First-principles data

We ran HSE06 on the (11-20) SrInAlGe2 surface in P3m1 (4.4 Å thick film) and found that its computed bandgap is 0.9 eV.

We ran HSE12s on TaW4Mo4 in I4/mmm and found that its computed bandgap is 0.0 eV.

We ran LDA on the point defect V_Mg[0] in RbMgBO3 in P2_13 (calculated in a cell of 24 atoms) and found that its cell spin magnetic moment is 2 μB and its maximum local spin moment is 0.207 μB.

When SrIrZn2 in R-3m is calculated with r2SCAN, the atomic volume is 22 A^3/atom.

We ran PBEsol on the (100) KH2NiPO5 surface in Pmn2_1 (11.0 Å thick film) and found that its electron affinity is 4.0 eV.

We ran PBEsol on Ba2Cu6P3 in P-62m and found that its computed bandgap is 0.0 eV.

We ran WC on the point defect Cl_O (site 1 of 2) in ScGe2TaO8 in I-4m2 (sublattice concentration 1/32) and found that its computed max. energy gap near E_F is 1.952 eV and its computed HOMO-LUMO gap is 0.393 eV.

We ran PBEsol on the point defect Si_Al in K2AlH5 in P4/mmm (sublattice concentration 1/4) (remark: doubtful) and found that its cell spin magnetic moment is 0.407 μB and its maximum local spin moment is 0.015 μB.

We ran SevenNet-0 (machine-learned potential) on the point defect Bi_Ti (site 2 of 2) in La4Ti3O12 in R-3 (sublattice concentration 1/6) and found that its substitution energy is 7.5 eV.

When the point defect Hg_Al (8-fold site) in Ca3Ag2Al9 in C2/m (sublattice concentration 1/18) is calculated with HISS, the DOS within ~0.4 eV of E_F is 0.195 states/eV per atom.

We ran r2SCAN on the (101) FeSn4 surface in P4/mcc (4.2 Å thick film) and found that its DOS within ~0.2 eV of E_F is 0.493 states/eV per atom, its spin polarisation in the vicinity of the Fermi level is -12.21 % and its maximum local spin moment is 2.363 μB.

When the (110) BaAg2SiSe2Te2 surface in Fmm2 (14.5 Å thick film) is calculated with PBEsol, the surface energy is 0.2 J m-2.

When the point defect V_Ti[0] in TiAlNb2C4 in P-1 (32-atom host supercell, chemical potentials taken from the elemental phases) is calculated with HSE06 (remark: doubtful: it includes the strain energy of another functional's geometry), the defect formation enthalpy ΔH_f is 8.3 eV.

We ran r2SCAN on a neutral Cd vacancy (site 3 of 3) in Cd3Zn4Te7 in P1 (42-atom cell) and found that its computed max. energy gap near E_F is 1.481 eV and its computed HOMO-LUMO gap is 0.000 eV.

When Be substituting for Ga (next to 3 As and 1 P) in Ga8PAs7 in I-42m (1 in 16) is calculated with HSE06, the substitution energy is 1.1 eV.

When the point defect V_Al[0] (4-fold site) in MgInAlO4 in Cm (28-atom host supercell, chemical potentials taken from the elemental phases) is calculated with rev-vdW-DF2 (remark: doubtful: it includes the strain energy of another functional's geometry), the defect formation enthalpy ΔH_f is 11.2 eV.

We ran GAM on the (11-20) TlMnAsI6 surface in P312 (14.6 Å thick film) and found that its VBM depth below vacuum is 5.6 eV.

We ran r2SCAN on the (110) Nb4RhPt3 surface in P4/mmm (9.9 Å thick film) and found that its average distance from each atom to its closest neighbor is 2.747 Å, its film thickness (nucleus to nucleus) is 7.928 Å and its minimum interatomic distance is 2.713 Å.

We ran r²SCAN+rVV10 on the (11-20) CsMnInCl6 surface in P312 (13.1 Å thick film) and found that its electron affinity is 3.8 eV.

We ran PBEsol on Ag6SnSb in P4/mmm and found that its atomic volume is 18 A^3/atom.

When the (100) BaCuSi surface in P4/nmm (4.2 Å thick film) is calculated with r2SCAN, the vacuum work function is 3.4 eV.

When SrPd2In in Pmmn is calculated with r2SCAN, the unit-cell edge length a is 4.590 Å, the length of lattice vector b is 7.145 Å, the lattice parameter c is 5.836 Å, the ρ is 7.206 g cm⁻³, the average distance from each atom to its closest neighbor is 2.812 Å and the average distance from In to its 6 nearest neighbors is 2.720 Å.

We ran MACE-MPA-0 (machine-learned potential) on TaRuCo2 in I4/mmm and found that its shear modulus (VRH average) is 96.47 GPa, its Young's modulus E in the Hill approximation is 254.2 GPa, its C11 is 321.5 GPa, its C12 is 205.4 GPa, its C13 is 181.2 GPa and its C33 is 314.8 GPa.

When Te substituting for Bi in CaCuBi in P63mc (1 in 8) is calculated with HSE03, the DOS within ~0.4 eV of E_F is 0.230 states/eV per atom.